We ran r²SCAN + SOC on rhombohedral HgSn<sub>2</sub>Sr<sub>4</sub> [R-3m] and found that its valence spin splitting is 0.00 meV, its valence spin splitting coefficient α is 0.00 eV Å, its conduction spin splitting is 0.00 meV and its conduction spin splitting coefficient α is 0.00 eV Å.

We ran r²SCAN + SOC on rhombohedral Ac<sub>3</sub>BiK<sub>4</sub>O<sub>8</sub> [R-3m] and found that its valence spin splitting is 0.00 meV, its valence spin splitting coefficient α is 0.00 eV Å, its conduction spin splitting is 0.00 meV and its conduction spin splitting coefficient α is 0.00 eV Å.

We ran r²SCAN + SOC on monoclinic AcSe<sub>4</sub>Tl<sub>5</sub> [C2/m] and found that its valence spin splitting is 0.00 meV, its valence spin splitting coefficient α is 0.00 eV Å, its conduction spin splitting is 0.00 meV and its conduction spin splitting coefficient α is 0.00 eV Å.

When triclinic C<sub>11</sub>H<sub>11</sub>FN<sub>2</sub>OS [P-1] is calculated with r²SCAN + SOC, the valence spin splitting is 0.00 meV, the valence spin splitting coefficient α is 0.00 eV Å, the conduction spin splitting is 0.00 meV and the conduction spin splitting coefficient α is 0.00 eV Å.

When Ca2BiSbO6 [R-3] is calculated with r²SCAN + SOC, the valence spin splitting is 0.00 meV, the valence spin splitting coefficient α is 0.00 eV Å, the conduction spin splitting is 0.00 meV and the conduction spin splitting coefficient α is 0.00 eV Å.

We ran r²SCAN + SOC on monoclinic AgAlP<sub>2</sub>Se<sub>6</sub> [C2] and found that its valence spin splitting is 10 meV, its valence spin splitting coefficient α is 0.21 eV Å, its conduction spin splitting is 0.00 meV and its conduction spin splitting coefficient α is 0.05 eV Å.

When double perovskite AlCa<sub>2</sub>NbO<sub>6</sub> is calculated with r²SCAN + SOC, the valence spin splitting is 0.00 meV, the valence spin splitting coefficient α is 0.00 eV Å, the conduction spin splitting is 0.00 meV and the conduction spin splitting coefficient α is 0.00 eV Å.

When monoclinic Br<sub>6</sub>KNa<sub>5</sub> [C2/m] is calculated with r²SCAN + SOC, the valence spin splitting is 0.00 meV, the valence spin splitting coefficient α is 0.00 eV Å, the conduction spin splitting is 0.00 meV and the conduction spin splitting coefficient α is 0.00 eV Å.

When orthorhombic germanium(II) selenide [Imm2] is calculated with r²SCAN + SOC, the valence spin splitting is 100 meV, the conduction spin splitting is 0.00 meV and the conduction spin splitting coefficient α is 0.08 eV Å.

When BaYZn3GaO7 [P63mc] is calculated with r²SCAN + SOC, the valence spin splitting is 0.00 meV and the conduction spin splitting is 0.00 meV.

When RbCeCl5 [C2/c] is calculated with r²SCAN + SOC, the valence spin splitting is 0.00 meV, the valence spin splitting coefficient α is 0.00 eV Å, the conduction spin splitting is 0.00 meV and the conduction spin splitting coefficient α is 0.00 eV Å.

When PS5Cl [P1] is calculated with r²SCAN + SOC, the valence spin splitting is 0.00 meV and the conduction spin splitting is 7 meV.

We ran r²SCAN + SOC on tetragonal BaLi<sub>2</sub>S<sub>4</sub>Si [I-42m] and found that its valence spin splitting is 0.00 meV and its conduction spin splitting is 0.00 meV.

When tetragonal O<sub>6</sub>Sc<sub>2</sub>W [P4<sub>2</sub>/mnm] is calculated with r²SCAN + SOC, the valence spin splitting is 0.00 meV, the valence spin splitting coefficient α is 0.00 eV Å, the conduction spin splitting is 0.00 meV and the conduction spin splitting coefficient α is 0.00 eV Å.

When monoclinic BrHOSn [C2/m] is calculated with r²SCAN + SOC, the valence spin splitting is 0.00 meV, the valence spin splitting coefficient α is 0.00 eV Å, the conduction spin splitting is 0.00 meV and the conduction spin splitting coefficient α is 0.00 eV Å.

We ran r²SCAN + SOC on monoclinic AgAsGe<sub>2</sub>Se<sub>6</sub> [C2/c] and found that its valence spin splitting is 0.00 meV, its valence spin splitting coefficient α is 0.00 eV Å, its conduction spin splitting is 0.00 meV and its conduction spin splitting coefficient α is 0.00 eV Å.

We ran r²SCAN + SOC on rhombohedral CaGeTe<sub>2</sub> [R-3m] and found that its valence spin splitting is 0.00 meV, its valence spin splitting coefficient α is 0.00 eV Å, its conduction split off energy is 0.20 eV, its conduction spin splitting is 0.00 meV and its conduction spin splitting coefficient α is 0.00 eV Å.

When rhombohedral KO<sub>12</sub>Sb<sub>3</sub>Zn<sub>4</sub> [R3] is calculated with r²SCAN + SOC, the valence spin splitting is 7 meV and the conduction spin splitting is 0.00 meV.

We ran r²SCAN + SOC on monoclinic Ag<sub>2</sub>BaSe<sub>2</sub> [C2/c] and found that its valence spin splitting is 0.00 meV, its valence spin splitting coefficient α is 0.00 eV Å, its conduction spin splitting is 0.00 meV and its conduction spin splitting coefficient α is 0.00 eV Å.

We ran r²SCAN + SOC on trigonal In<sub>2</sub>O<sub>9</sub>Ra<sub>3</sub>U [P-3m1] and found that its valence spin splitting is 0.00 meV, its valence spin splitting coefficient α is 0.00 eV Å, its conduction spin splitting is 0.00 meV and its conduction spin splitting coefficient α is 0.00 eV Å.

When monoclinic CdRb<sub>2</sub>Se<sub>4</sub>Zn<sub>2</sub> [C2/m] is calculated with r²SCAN + SOC, the valence spin splitting is 0.00 meV, the valence spin splitting coefficient α is 0.00 eV Å, the conduction spin splitting is 0.00 meV and the conduction spin splitting coefficient α is 0.00 eV Å.

When rhombohedral Cs<sub>2</sub>Cu<sub>3</sub>KP<sub>2</sub> [R-3m] is calculated with r²SCAN + SOC, the valence spin splitting is 0.00 meV, the valence spin splitting coefficient α is 0.00 eV Å, the conduction spin splitting is 0.00 meV and the conduction spin splitting coefficient α is 0.00 eV Å.

When hexagonal AgLa<sub>3</sub>S<sub>7</sub>Sn [P6<sub>3</sub>] is calculated with r²SCAN + SOC, the valence spin splitting is 29 meV and the conduction spin splitting is 8 meV.

We ran r²SCAN + SOC on triclinic C<sub>10</sub>H<sub>20</sub>CaN<sub>2</sub>O<sub>8</sub>S<sub>2</sub> [P-1] and found that its valence spin splitting is 0.00 meV, its valence spin splitting coefficient α is 0.00 eV Å, its conduction spin splitting is 0.00 meV and its conduction spin splitting coefficient α is 0.00 eV Å.